Al6N3PAs2 (Cm), -3% uniaxial strain along [001] | DFT (PBEsol) | first-shell N bond distance (max.): 2.039 Å | average lateral strain: 0.979 %
orthorhombic magnesium germanium nitride (Pna2_1), -2% biaxial strain in the (001) plane | DFT (LDA) | first-shell N bond distance (max.): 2.070 Å | εzz (z normal to the (001) plane): 1.300 %